Relaxed structures from a DFT study of these cases:
- an N vacancy with added 2 H near the interface of Al2O3 on GaN(0001)
- an N vacancy near the interface of Al2O3 on GaN(0001)

They can include metastable forms and reference structures, such as a clean host or a free molecule. Learned potentials proposed many of the starting structures, and made any amorphous part.

A periodic cell (Al52Ga75H6N74O79, charge +3), relaxed in r2SCAN:
286
Lattice="11.4785 0 0 -0.4415 11.47 0 -0.3313 -0.3754 23.6772" pbc="T T T"
N 2.522 4.021 0.044
N 0.792 10.091 0.024
N 8.722 2.495 0.107
N 10.905 4.798 0.112
N 6.536 0.185 0.226
N 0.319 1.707 0.175
N 4.785 6.286 0.167
N 1.681 7.066 0.236
N 3.925 9.361 0.154
N 10.025 7.842 0.303
N 6.982 8.551 0.295
N 9.145 10.896 0.27
H 7.85 5.652 0.497
Ga 5.126 1.476 0.684
Ga 2.15 2.207 0.693
Ga 2.547 10.631 0.734
Ga 10.474 3.012 0.796
Ga 7.274 3.542 0.802
Ga 4.288 4.482 0.76
Ga 1.232 5.244 0.793
Ga 3.464 7.593 0.826
Ga 0.361 8.379 0.843
Ga 10.97 11.353 0.795
Ga 8.299 0.72 0.866
Ga 9.732 6.07 0.932
Ga 5.636 9.872 0.879
Ga 6.447 6.837 0.953
Ga 8.721 9.122 0.965
N 5.18 1.457 2.657
N 2.107 2.212 2.655
N 10.493 2.982 2.725
N 7.388 3.741 2.7
N 4.297 4.506 2.708
N 1.214 5.271 2.726
N 3.432 7.571 2.749
N 2.54 10.625 2.689
N 10.948 11.383 2.727
N 8.283 0.705 2.776
N 9.608 6.028 2.806
N 6.517 6.796 2.825
N 0.345 8.336 2.763
N 5.64 9.871 2.787
N 8.727 9.107 2.854
Ga 3.421 0.941 3.347
Ga 6.5 0.205 3.398
Ga 0.356 1.7 3.369
Ga 8.737 2.481 3.413
Ga 5.603 3.223 3.372
Ga 2.535 3.98 3.37
Ga 10.954 4.74 3.431
Ga 7.837 5.505 3.427
Ga 4.723 6.275 3.417
Ga 1.664 7.05 3.406
Ga 3.855 9.367 3.4
Ga 0.794 10.124 3.408
Ga 9.185 10.909 3.436
Ga 10.067 7.834 3.455
Ga 6.955 8.607 3.469
N 6.512 0.191 5.327
N 3.417 0.939 5.293
N 0.34 1.696 5.312
N 8.732 2.475 5.34
N 5.635 3.23 5.302
N 2.532 3.988 5.314
N 7.843 5.517 5.342
N 4.746 6.293 5.337
N 1.656 7.046 5.338
N 3.859 9.361 5.331
N 0.776 10.109 5.338
N 10.937 4.751 5.355
N 10.057 7.813 5.371
N 6.96 8.598 5.38
N 9.177 10.892 5.361
Ga 11.388 -0.08 6.008
Ga 8.279 0.685 5.994
Ga 5.174 1.449 5.966
Ga 2.097 2.202 5.98
Ga 10.506 2.962 6
Ga 7.396 3.736 5.986
Ga 4.302 4.5 5.952
Ga 1.222 5.265 6.005
Ga 9.609 6.026 6.001
Ga 6.52 6.802 5.982
Ga 3.418 7.575 5.975
Ga 0.346 8.328 6.01
Ga 8.741 9.105 6.012
Ga 5.621 9.882 5.989
Ga 2.534 10.634 5.985
N -0.084 -0.099 7.948
N 8.283 0.671 7.93
N 5.166 1.45 7.899
N 2.088 2.197 7.929
N 10.51 2.952 7.943
N 7.403 3.737 7.918
N 4.309 4.509 7.879
N 9.599 6.021 7.931
N 6.534 6.817 7.909
N 3.417 7.576 7.907
N 0.341 8.314 7.948
N 8.757 9.097 7.943
N 5.623 9.889 7.922
N 2.521 10.627 7.921
N 1.21 5.261 7.958
Ga 5.623 3.228 8.522
Ga 2.563 3.976 8.539
Ga 4.759 6.302 8.495
Ga 6.969 8.622 8.532
Ga 3.853 9.367 8.548
Ga 6.501 0.21 8.578
Ga 3.414 0.926 8.58
Ga 0.337 1.664 8.626
Ga 8.732 2.452 8.557
Ga 10.9 4.746 8.586
Ga 7.832 5.528 8.571
Ga 1.669 7.056 8.584
Ga 10.059 7.792 8.596
Ga 0.78 10.085 8.623
Ga 9.188 10.886 8.599
N 5.619 3.241 10.447
N 4.771 6.322 10.41
N 6.475 0.264 10.524
N 3.39 0.913 10.528
N 8.737 2.454 10.486
N 2.596 3.97 10.488
N 7.803 5.531 10.525
N 10.059 7.756 10.54
N 6.979 8.669 10.458
N 3.845 9.377 10.479
N 9.207 10.894 10.54
N 0.329 1.627 10.606
N 10.873 4.742 10.554
N 1.691 7.026 10.559
N 0.786 10.019 10.581
Ga 7.387 3.716 11.046
Ga 1.223 5.21 10.991
Ga 2.106 2.201 11.148
Ga 10.475 2.925 11.136
Ga 4.367 4.558 11.052
Ga 6.5 6.869 11.067
Ga 3.481 7.591 11.076
Ga 8.766 9.116 11.091
Ga 5.623 9.93 11.059
Ga 8.272 0.677 11.193
Ga 5.113 1.518 11.18
Ga 0.331 8.234 11.242
Ga 2.525 10.603 11.202
Ga 9.532 6.02 11.253
Ga -0.518 11.271 11.31
H 8.317 0.64 12.728
O 1.136 5.004 12.822
O 6.57 7.385 12.835
O 7.318 3.331 12.864
O 4.809 4.784 12.887
O 3.884 7.52 12.877
O 9.072 8.978 12.924
O 5.328 10.024 12.871
O 4.683 1.958 12.982
O 1.83 2.399 12.979
O 10.424 2.987 13.079
O 9.033 6.141 13.111
O 0.224 7.842 13.142
O -0.254 10.709 13.117
O 2.544 10.816 13.081
Al 8.137 7.678 13.631
Al 5.621 3.314 13.719
Al 0.571 3.542 13.75
Al 5.284 8.411 13.771
Al 8.755 2.877 13.862
Al 4.057 6.066 13.872
Al 0.875 6.376 13.892
Al 4.148 10.926 13.934
Al 10.575 9.192 14.056
Al 1.145 11.08 14.317
Al 2.965 2.327 14.35
O 2.461 6.186 14.726
O 8.697 1.328 14.78
O -0.25 5.267 14.82
Al 9.387 5.732 14.847
O 6.967 8.627 14.841
O 4.133 3.59 14.939
O 4.245 9.435 14.946
O 5.581 0.463 14.999
O 8.983 4.034 15.137
O 5.073 6.843 15.062
O 9.648 7.628 15.074
O 0.488 0.734 15.239
O 3.123 0.705 15.174
O 6.669 2.96 15.196
O 0.72 9.546 15.234
O 9.461 10.248 15.25
O 1.444 3.108 15.289
Al 10.206 0.506 15.38
Al 7.055 1.177 15.574
O 7.572 5.963 15.672
Al 7.953 9.657 15.917
Al 6.498 7.319 16.069
Al 7.468 4.225 16.204
Al 2.51 6.535 16.445
Al 4.527 0.858 16.466
Al 0.7 2.033 16.599
Al 4.272 3.956 16.641
Al -0.046 5.172 16.598
Al 4.104 9.214 16.625
O 7.24 11.084 16.57
O 10.385 1.546 16.812
O 0.796 6.699 16.793
Al 9.601 7.641 16.923
O 2.689 8.222 16.886
Al 0.971 8.9 16.858
O 9.819 5.865 16.959
O 7.968 8.29 17.087
O 6.158 1.468 17.203
O 5.871 4.524 17.23
O 3.808 2.371 17.26
O 5.349 8.087 17.303
O 3.189 5.211 17.408
O 0.173 3.679 17.492
O 10.751 8.863 17.461
O 4.008 10.78 17.473
O 8.506 3.827 17.723
Al 9.497 2.428 17.999
Al 7.114 0.357 18.062
O 1.532 1.447 18.164
O 1.551 9.806 18.472
Al 9.122 5.361 18.571
O 8.486 1.148 18.745
Al 3.219 2.293 18.91
Al 5.828 4.616 18.986
Al 5.029 7.666 18.959
O 9.6 7.192 19.084
Al 10.286 9.332 19.106
Al 1.541 -0.045 19.178
Al 0.312 3.485 19.347
H 7.425 7.55 19.253
O 5.905 10.779 19.276
O -0.632 11.05 19.279
O 2.149 3.682 19.433
Al 2.919 5.327 19.362
O 4.667 6.013 19.38
O 8.7 10.116 19.448
Al 4.082 10.667 19.353
O 10.522 2.243 19.473
O 10.676 4.957 19.475
O 7.466 5.299 19.471
O 1.64 6.631 19.453
O 3.792 8.806 19.474
O 3.39 0.605 19.604
Al 1.937 8.436 19.645
Al 9.87 0.529 19.687
O 4.82 3.312 19.655
O 6.666 8.019 19.66
Al -0.241 6.675 19.838
Al 7.117 9.725 19.893
O 0.091 8.502 20.101
O 1.582 -0.299 21.125
Al 7.602 5.155 21.222
O 6.71 2.071 21.311
O 0.512 3.633 21.318
O 3.107 5.164 21.304
O 3.992 10.639 21.321
O 9.283 0.635 21.418
Al 5.234 2.951 21.497
O 2.06 8.629 21.462
O 3.434 2.299 21.557
O 8.868 3.936 21.584
O 5.917 4.797 21.625
O 10.761 6.32 21.579
O 7.217 9.649 21.648
Al 3.164 0.467 21.658
O 4.961 7.669 21.686
Al 2.241 3.66 21.81
O 7.962 6.832 21.795
O 10 9.236 21.769
Al 0.488 9.579 21.761
Al 8.303 2.142 21.897
Al 10.583 4.532 21.893
Al 4.545 5.909 21.979
Al 3.692 9.012 21.97
Al 6.658 8.04 22.15
Al 8.756 10.464 22.129
Al 9.617 7.516 22.155
H -0.032 1.318 22.831
H 6.213 -0.224 22.882
H 1.356 6.726 22.893
N 3.083 0.519 23.636
N 5.257 2.89 23.65

A periodic cell (Al52Ga75H6N74O79, charge +2, net moment 1 μB), relaxed in r2SCAN:
286
Lattice="11.4785 0 0 -0.4415 11.47 0 -0.3313 -0.3754 23.6772" pbc="T T T"
N 0.788 10.103 0.029
N 8.696 2.539 0.148
N 2.553 3.984 0.064
N 11.008 4.765 0.108
N 0.328 1.689 0.196
N 4.677 6.247 0.169
N 1.665 7.066 0.247
N 6.964 8.469 0.185
N 3.911 9.372 0.18
N 6.542 0.15 0.266
N 10.051 7.845 0.301
N 9.135 10.901 0.298
N 5.64 3.183 0.36
H 8.348 5.421 0.376
Ga 2.154 2.186 0.725
Ga 2.539 10.63 0.745
Ga 5.133 1.364 0.832
Ga 10.486 3.013 0.795
Ga 4.271 4.484 0.828
Ga 1.266 5.233 0.803
Ga 3.445 7.598 0.828
Ga 0.351 8.384 0.844
Ga 10.956 11.339 0.812
Ga 8.293 0.752 0.887
Ga 7.395 3.809 0.912
Ga 9.777 6.035 0.902
Ga 6.426 6.719 0.891
Ga 8.677 9.078 0.92
Ga 5.674 9.795 0.854
N 2.121 2.202 2.685
N 10.511 2.979 2.736
N 1.243 5.261 2.74
N 2.547 10.626 2.707
N 10.957 11.378 2.746
N 8.291 0.707 2.802
N 5.187 1.423 2.761
N 7.433 3.754 2.814
N 4.312 4.491 2.759
N 9.653 6.033 2.814
N 6.528 6.795 2.809
N 3.442 7.566 2.759
N 0.363 8.339 2.77
N 8.727 9.095 2.83
N 5.657 9.854 2.779
Ga 6.524 0.171 3.428
Ga 3.419 0.926 3.397
Ga 0.362 1.696 3.381
Ga 8.763 2.475 3.445
Ga 5.64 3.215 3.405
Ga 2.548 3.972 3.4
Ga 10.972 4.744 3.436
Ga 7.872 5.537 3.446
Ga 4.747 6.277 3.421
Ga 1.676 7.047 3.409
Ga 10.079 7.831 3.44
Ga 3.872 9.361 3.395
Ga 0.803 10.118 3.418
Ga 9.186 10.891 3.425
Ga 6.964 8.587 3.456
N 3.423 0.933 5.335
N 0.351 1.692 5.328
N 5.649 3.223 5.337
N 2.544 3.98 5.342
N 4.76 6.29 5.349
N 1.667 7.041 5.346
N 3.871 9.357 5.335
N 6.528 0.177 5.355
N 8.752 2.465 5.375
N 10.953 4.746 5.369
N 7.861 5.528 5.367
N 10.069 7.815 5.369
N 6.971 8.594 5.381
N 0.789 10.106 5.351
N 9.187 10.883 5.361
Ga -0.084 -0.087 6.008
Ga 8.295 0.674 6.008
Ga 5.19 1.441 5.983
Ga 2.104 2.197 6.002
Ga 10.522 2.96 6.016
Ga 7.416 3.739 5.994
Ga 4.316 4.497 5.964
Ga 1.234 5.263 6.016
Ga 9.628 6.03 6.006
Ga 6.533 6.803 5.991
Ga 3.429 7.571 5.976
Ga 0.354 8.323 6.009
Ga 8.751 9.097 6.01
Ga 5.634 9.869 5.999
Ga 2.545 10.623 5.999
N 8.291 0.664 7.947
N 5.177 1.445 7.917
N 2.097 2.194 7.949
N 7.415 3.736 7.931
N 4.318 4.507 7.893
N 9.614 6.019 7.941
N 6.542 6.816 7.919
N 3.425 7.573 7.91
N 0.351 8.309 7.95
N 8.765 9.09 7.946
N 5.631 9.882 7.935
N 2.533 10.621 7.935
N -0.077 -0.103 7.953
N 10.523 2.95 7.96
N 1.222 5.259 7.972
Ga 5.634 3.226 8.528
Ga 4.767 6.302 8.501
Ga 6.979 8.617 8.541
Ga 6.509 0.203 8.593
Ga 3.425 0.923 8.59
Ga 0.347 1.658 8.633
Ga 8.741 2.448 8.561
Ga 2.573 3.974 8.55
Ga 10.911 4.746 8.596
Ga 7.845 5.529 8.574
Ga 1.68 7.055 8.59
Ga 10.07 7.79 8.6
Ga 3.863 9.357 8.557
Ga 0.788 10.079 8.62
Ga 9.195 10.877 8.601
N 4.776 6.323 10.412
N 6.475 0.257 10.544
N 3.395 0.913 10.538
N 8.743 2.449 10.49
N 5.626 3.241 10.453
N 2.604 3.968 10.5
N 7.813 5.531 10.528
N 10.07 7.756 10.544
N 6.985 8.664 10.466
N 3.853 9.367 10.487
N 9.21 10.885 10.541
N 0.337 1.621 10.612
N 10.883 4.742 10.564
N 1.698 7.026 10.564
N 0.793 10.015 10.574
Ga 7.394 3.716 11.04
Ga 1.233 5.212 10.999
Ga 10.484 2.923 11.132
Ga 4.376 4.561 11.059
Ga 6.503 6.862 11.074
Ga 3.487 7.583 11.097
Ga 8.77 9.107 11.1
Ga 5.628 9.918 11.075
Ga 8.279 0.67 11.194
Ga 5.115 1.522 11.193
Ga 2.11 2.202 11.161
Ga 0.341 8.235 11.248
Ga 2.531 10.597 11.191
Ga 9.54 6.021 11.261
Ga -0.516 11.263 11.3
H 8.335 0.63 12.727
O 1.165 5.011 12.831
O 6.563 7.372 12.839
O 7.319 3.333 12.858
O 4.836 4.819 12.879
O 3.867 7.495 12.9
O 9.06 8.956 12.927
O 5.316 9.984 12.885
O 4.659 2.01 12.979
O 1.819 2.405 12.992
O 10.427 2.989 13.066
O 9.044 6.144 13.11
O 0.238 7.848 13.149
O -0.258 10.688 13.092
O 2.544 10.803 13.065
Al 8.12 7.66 13.647
Al 5.62 3.347 13.707
Al 8.761 2.877 13.836
Al 0.56 3.559 13.759
Al 5.279 8.374 13.8
Al 4.039 6.046 13.918
Al 0.875 6.377 13.903
Al 4.133 10.867 13.94
Al 10.565 9.175 14.057
Al 2.97 2.347 14.349
Al 1.132 11.115 14.276
O 8.673 1.334 14.753
O -0.257 5.242 14.797
O 2.437 6.21 14.769
O 6.96 8.625 14.844
O 4.102 3.668 14.903
Al 9.389 5.746 14.854
O 5.567 0.45 14.96
O 4.228 9.406 14.975
O 3.093 0.702 15.143
O 8.992 4.026 15.114
O 5.078 6.853 15.076
O 9.707 7.636 15.081
O 0.429 0.765 15.157
O 6.641 2.965 15.191
O 0.734 9.618 15.235
O 9.45 10.233 15.219
O 1.413 3.117 15.313
Al 10.157 0.484 15.351
Al 7.037 1.174 15.559
O 7.579 5.979 15.575
Al 7.958 9.64 15.923
Al 6.513 7.319 16.099
Al 7.486 4.24 16.16
Al 4.523 0.816 16.429
Al 2.426 6.508 16.504
O 7.257 11.091 16.549
Al 0.626 1.981 16.55
Al 4.296 3.971 16.613
Al -0.112 5.06 16.581
Al 4.076 9.159 16.658
O 10.341 1.43 16.83
O 9.769 5.836 16.904
O 0.76 6.493 16.933
O 2.596 8.221 16.896
Al 0.989 9.121 16.893
Al 9.658 7.635 16.957
O 3.788 2.355 17.135
O 5.895 4.621 17.123
O 7.998 8.266 17.062
O 6.135 1.433 17.181
O 5.358 8.089 17.349
O 3.214 5.194 17.401
O 10.782 8.923 17.449
O 0.009 3.556 17.483
O 3.968 10.763 17.45
O 8.496 3.822 17.695
Al 9.539 2.446 17.988
Al 7.131 0.354 18.052
O 1.504 1.359 18.072
Al 9.103 5.384 18.548
O 1.556 9.87 18.501
Al 3.037 2.224 18.692
O 8.46 1.203 18.756
Al 5.848 4.782 18.859
O 9.694 7.216 18.983
Al 5.079 7.732 19.056
Al 10.243 9.304 19.121
Al 1.498 -0.04 19.24
O 2.109 3.643 19.316
Al 2.934 5.3 19.322
O 4.654 6.059 19.348
Al 4.068 10.679 19.338
O 5.893 10.802 19.259
O 4.824 3.413 19.364
Al 0.272 3.491 19.367
O 10.664 4.956 19.441
O 3.747 8.835 19.448
O 8.656 10.134 19.397
O -0.661 11.034 19.358
O 10.536 2.21 19.492
O 7.474 5.289 19.458
O 1.671 6.625 19.483
O 3.382 0.664 19.586
Al 9.816 0.519 19.698
Al 1.938 8.438 19.653
Al -0.208 6.67 19.804
Al 7.086 9.693 19.902
O 6.509 8.078 19.968
O 0.099 8.508 20.089
Al 5.186 3.016 21.01
O 1.599 -0.248 21.152
O 3.113 5.089 21.241
Al 7.58 5.145 21.215
O 0.542 3.647 21.298
O 3.979 10.645 21.313
O 9.22 0.659 21.433
O 6.601 2.131 21.412
O 10.751 6.312 21.547
O 2.032 8.663 21.472
O 3.559 2.353 21.557
O 8.86 3.918 21.575
O 5.851 4.742 21.565
Al 3.209 0.492 21.678
O 7.215 9.72 21.681
O 7.972 6.788 21.796
O 4.818 7.622 21.755
O 9.984 9.244 21.754
Al 0.469 9.6 21.763
Al 8.251 2.163 21.941
Al 2.26 3.643 21.851
Al 10.59 4.526 21.908
Al 6.609 8.027 21.923
Al 4.487 5.879 21.997
Al 3.662 9.015 21.995
Al 9.602 7.502 22.157
Al 8.733 10.478 22.157
H 6.202 -0.234 22.921
H -0.016 1.297 22.852
H 1.335 6.728 22.904
H 5.518 2.676 23.055
N 3.106 0.527 23.657

A periodic cell (Al52Ga75H6N74O79, charge -1), relaxed in r2SCAN:
286
Lattice="11.4785 0 0 -0.4415 11.47 0 -0.3313 -0.3754 23.6772" pbc="T T T"
N 8.751 2.451 0.084
N 2.5 4.041 0.088
N 10.844 4.87 0.149
N 0.82 10.126 0.057
N 6.544 0.19 0.231
N 0.328 1.737 0.198
N 4.869 6.247 0.208
N 7.007 8.599 0.189
N 3.922 9.373 0.205
N 1.728 7.082 0.265
N 10.108 7.899 0.321
N 9.179 10.921 0.281
Ga 7.308 3.675 0.567
Ga 5.143 1.478 0.67
Ga 2.156 2.225 0.699
Ga 4.311 4.489 0.748
Ga 8.31 0.739 0.841
Ga 10.454 3.065 0.768
Ga 1.173 5.282 0.796
Ga 6.77 6.772 0.843
Ga 3.559 7.551 0.809
Ga 5.695 9.837 0.821
Ga 2.565 10.637 0.761
Ga 10.981 11.375 0.797
Ga 9.391 6.148 0.893
Ga 0.395 8.39 0.859
Ga 8.722 9.126 0.894
N 7.406 3.779 2.604
N 5.195 1.465 2.665
N 2.12 2.225 2.676
N 10.508 3.006 2.722
N 4.311 4.511 2.72
N 1.234 5.287 2.744
N 2.559 10.647 2.725
N 10.968 11.404 2.745
N 8.297 0.723 2.774
N 9.647 6.062 2.846
N 6.53 6.833 2.824
N 3.454 7.58 2.757
N 0.382 8.363 2.794
N 8.745 9.126 2.827
N 5.663 9.884 2.769
Ga 3.443 0.963 3.344
Ga 8.728 2.524 3.345
Ga 5.655 3.247 3.307
Ga 6.517 0.21 3.364
Ga 0.359 1.728 3.355
Ga 2.556 4.001 3.354
Ga 10.956 4.781 3.4
Ga 7.854 5.538 3.368
Ga 4.773 6.295 3.367
Ga 1.693 7.065 3.394
Ga 10.085 7.848 3.422
Ga 6.974 8.608 3.427
Ga 3.888 9.373 3.37
Ga 0.813 10.145 3.411
Ga 9.193 10.918 3.402
N 6.529 0.202 5.319
N 3.435 0.956 5.307
N 0.356 1.713 5.318
N 8.745 2.494 5.313
N 5.66 3.243 5.28
N 2.55 4 5.321
N 7.859 5.528 5.33
N 4.764 6.304 5.33
N 1.676 7.058 5.349
N 3.879 9.372 5.329
N 10.959 4.763 5.36
N 10.077 7.838 5.372
N 6.982 8.616 5.374
N 0.796 10.128 5.357
N 9.196 10.907 5.354
Ga 5.199 1.469 5.941
Ga 4.327 4.512 5.922
Ga 6.541 6.813 5.947
Ga -0.077 -0.063 5.994
Ga 8.297 0.705 5.958
Ga 2.112 2.219 5.971
Ga 10.515 2.98 5.977
Ga 7.416 3.755 5.956
Ga 1.239 5.276 5.993
Ga 9.623 6.042 5.965
Ga 3.443 7.582 5.956
Ga 0.362 8.34 5.996
Ga 8.758 9.118 5.99
Ga 5.645 9.891 5.965
Ga 2.56 10.646 5.974
N 8.301 0.682 7.916
N 5.185 1.462 7.893
N 2.105 2.21 7.935
N 10.526 2.96 7.942
N 7.423 3.748 7.908
N 4.325 4.517 7.871
N 9.617 6.032 7.922
N 6.551 6.826 7.899
N 3.436 7.584 7.907
N 0.36 8.322 7.95
N 8.775 9.105 7.94
N 5.64 9.895 7.913
N 2.544 10.639 7.925
N -0.066 -0.084 7.952
N 1.229 5.269 7.967
Ga 8.746 2.462 8.544
Ga 5.644 3.242 8.507
Ga 2.583 3.986 8.541
Ga 4.779 6.309 8.485
Ga 6.985 8.628 8.519
Ga 3.874 9.372 8.541
Ga 6.52 0.214 8.557
Ga 3.433 0.941 8.578
Ga 0.358 1.679 8.627
Ga 10.913 4.758 8.578
Ga 7.852 5.539 8.557
Ga 1.689 7.065 8.58
Ga 10.076 7.798 8.587
Ga 0.8 10.094 8.611
Ga 9.202 10.894 8.582
N 5.639 3.255 10.434
N 4.789 6.325 10.409
N 6.494 0.255 10.507
N 3.408 0.927 10.533
N 8.749 2.458 10.482
N 2.612 3.978 10.503
N 7.822 5.538 10.521
N 10.078 7.757 10.542
N 6.994 8.673 10.453
N 3.864 9.376 10.479
N 9.223 10.893 10.53
N 0.354 1.639 10.624
N 10.884 4.747 10.556
N 1.707 7.032 10.564
N 0.807 10.022 10.573
Ga 1.234 5.218 11.001
Ga 10.485 2.931 11.143
Ga 7.4 3.724 11.051
Ga 4.388 4.562 11.068
Ga 6.517 6.874 11.071
Ga 3.499 7.59 11.09
Ga 8.78 9.114 11.092
Ga 5.638 9.928 11.071
Ga 8.287 0.676 11.18
Ga 5.151 1.522 11.171
Ga 2.133 2.214 11.197
Ga 2.546 10.61 11.194
Ga 9.543 6.023 11.276
Ga 0.348 8.24 11.252
Ga -0.502 11.274 11.297
H 8.319 0.624 12.713
O 1.118 5.02 12.831
O 6.588 7.387 12.835
O 4.784 1.932 12.948
O 7.323 3.356 12.871
O 4.797 4.783 12.906
O 3.888 7.504 12.891
O 9.079 8.958 12.919
O 5.33 10.001 12.884
O 1.848 2.442 13.035
O 10.408 2.991 13.08
O 9.037 6.124 13.132
O -0.247 10.702 13.089
O 2.556 10.803 13.069
O 0.23 7.841 13.156
Al 5.613 3.302 13.742
Al 8.146 7.667 13.663
Al 0.527 3.58 13.787
Al 5.298 8.387 13.815
Al 8.735 2.884 13.882
Al 4.041 6.06 13.919
Al 0.85 6.369 13.934
Al 4.149 10.901 13.953
Al 10.577 9.188 14.068
Al 1.145 11.118 14.292
Al 2.873 2.375 14.508
O 8.673 1.316 14.755
O -0.274 5.213 14.818
O 2.436 6.191 14.756
Al 9.344 5.723 14.915
O 6.972 8.615 14.854
O 5.566 0.456 15.007
O 4.128 3.602 14.965
O 4.252 9.419 14.983
O 5.088 6.859 15.063
O 9.655 7.617 15.089
O 3.084 0.692 15.159
O 0.443 0.764 15.178
O 6.66 2.949 15.221
O 8.973 4.007 15.169
O 0.723 9.605 15.215
O 9.453 10.235 15.209
O 1.382 3.123 15.348
Al 10.166 0.488 15.367
Al 7.047 1.156 15.606
O 7.526 5.928 15.656
Al 7.974 9.628 15.941
Al 6.508 7.31 16.137
Al 7.453 4.202 16.287
Al 4.532 0.813 16.491
Al 2.429 6.479 16.51
Al 0.635 1.977 16.628
Al -0.14 5.059 16.625
O 7.276 11.079 16.567
Al 4.332 3.941 16.706
Al 4.083 9.144 16.677
O 10.346 1.433 16.836
O 2.597 8.204 16.838
O 9.74 5.814 16.918
O 0.744 6.509 16.882
Al 0.987 9.084 16.878
Al 9.639 7.605 17.012
O 7.984 8.257 17.073
O 6.16 1.407 17.224
O 3.778 2.327 17.185
O 5.909 4.477 17.348
O 3.204 5.172 17.388
O 5.343 8.048 17.363
O 10.769 8.916 17.403
O 0.005 3.551 17.502
O 3.995 10.745 17.46
O 8.525 3.799 17.747
Al 9.571 2.441 18.025
Al 7.155 0.324 18.101
O 1.531 1.394 18.107
O 1.554 9.85 18.455
Al 9.072 5.366 18.638
O 8.504 1.171 18.753
Al 3.212 2.275 18.869
O 9.718 7.217 18.95
Al 5.069 7.661 19.088
Al 10.276 9.3 19.092
Al 1.534 -0.034 19.2
Al 5.824 4.576 19.195
O 5.926 10.728 19.268
O -0.633 11.022 19.273
Al 0.291 3.491 19.414
O 2.108 3.675 19.356
O 10.7 4.974 19.42
Al 2.931 5.307 19.413
O 4.628 5.991 19.356
O 3.742 8.817 19.396
O 8.681 10.092 19.365
Al 4.098 10.646 19.371
O 10.576 2.188 19.501
O 4.732 3.149 19.533
O 1.688 6.637 19.459
O 3.373 0.581 19.575
O 7.508 5.244 19.563
Al 9.861 0.486 19.687
Al 1.944 8.447 19.652
Al -0.181 6.668 19.803
O 6.53 7.991 19.947
Al 7.127 9.598 19.901
O 0.113 8.496 20.042
O 1.551 -0.249 21.134
O 5.77 4.566 21.225
O 6.701 1.962 21.317
O 0.525 3.666 21.334
O 3.136 5.134 21.327
O 3.958 10.641 21.328
O 9.308 0.611 21.405
Al 5.198 2.836 21.433
Al 7.554 5.145 21.393
O 8.96 3.866 21.482
O 2.021 8.695 21.468
O 3.374 2.275 21.551
O 10.904 6.33 21.561
Al 3.139 0.464 21.681
O 8.244 6.85 21.674
O 4.755 7.685 21.692
O 7.287 9.636 21.656
O 10.088 9.289 21.757
Al 0.481 9.631 21.788
Al 8.321 2.135 21.865
Al 2.247 3.679 21.873
Al 10.578 4.557 21.939
Al 6.665 7.882 21.935
Al 4.668 5.885 21.993
Al 3.654 9.019 22.024
Al 8.765 10.452 22.14
Al 9.755 7.533 22.174
H 6.367 6.241 22.395
H 6.247 -0.211 22.886
H -0.027 1.337 22.854
H 1.379 6.736 22.922
H 7.275 4.358 23.036
N 5.202 2.84 23.627
N 3.077 0.518 23.658
